DFT results

Ba$_3$NbF$_{10}$ (space group Cmcm, no. 63); DFT (r2SCAN); saturation magnetic polarisation J$_s$ 0.053 T
CaMo$_2$O$_4$ (space group Cm, no. 8); r2SCAN+U shifted to the HSE06 gap; refractive index n for 589 nm light polarised at 22° to the c axis 2.31; b-axis refractive index at 589 nm 2.32; refractive index at 589 nm for light polarized at 35° to a 2.35
CaInBi2 (space group P4/mmm); r2SCAN+rVV10; abs(C$_Q$) for In 65.4 MHz; highest-frequency In NQR line 10.9 MHz; principal EFG component V$_{zz}$ at the Bi site 54.2 ×10²¹ V/m²; Bi-site field-gradient asymmetry parameter 0.52; abs(C$_Q$) for Bi 553 MHz; highest-frequency Bi NQR line 90.2 MHz
As$_2$OS$_2$ (space group P1, no. 1); r2SCAN+rVV10; m*$_{DOS}$,h 0.89 m0; effective DOS N$_v$ (T = 300 K) 2.1e+19 cm^-3; ΔE(VB1–VB2) 0.45 eV
La$_2$ZnSe$_4$ (space group P2$_1$/m, no. 11); r2SCAN+rVV10; occupied Se 4p band centre relative to the VBM -2.47 eV
K$_2$SnS$_4$ (space group C2/m, no. 12); r2SCAN+rVV10; distance to the convex hull 53 meV/atom; cohesive energy 3.42 eV per atom; crystallographic density D$_x$ 2.67 g/cm³; energy of formation including the spin-orbit interaction -0.898 eV per atom
Ba$_2$Sr$_8$Ni (space group P$\bar{1}$, no. 2); DFT (r2SCAN); cell volume per atom 53.4 Å3/atom
Ag4In3Sn2 (space group C2/m); DFT (r2SCAN); ε$_2$^inter(3 eV) 8.1; ε$_2$^inter(5 eV) 2.8
LaPdPtGa (space group P-3m1); DFT (r2SCAN); electron occupation of the 5d subshell per platinum atom 8.9; centre of gravity of the occupied Pt 5d states with respect to the Fermi energy -3.49 eV; electron occupation of the 4s subshell per gallium atom 1.2; centre of gravity of the occupied Ga 4s states with respect to the Fermi energy -6.97 eV; electron occupation of the 4p subshell per gallium atom 2.1; centre of gravity of the occupied Ga 4p states with respect to the Fermi energy -3.18 eV
Cs2NaNdBr6 (space group Fm-3m); r2SCAN+rVV10 shifted to the HSE06 gap (remark: 4f levels left out); zero-frequency electronic refractive index 1.75; high-frequency relative permittivity 3.08; n at 589 nm 1.79; Abbe value 31; optical absorption edge at 1 μm⁻¹ (direct transitions only) 5.45 eV; calculated excess of the optical onset over the energy gap 0.15 eV
K3OI (space group Pm-3m); r2SCAN+rVV10; ⟨V$_{Bader}$⟩(K) 21.9 Å^3; ⟨V$_{Bader}$⟩(O) 21.8 Å^3; ⟨V$_{Bader}$⟩(I) 57.2 Å^3
Li$_2$ReCl$_6$ (space group R$\bar{3}$, no. 148); r2SCAN+rVV10; net magnetization 0.00 μB/atom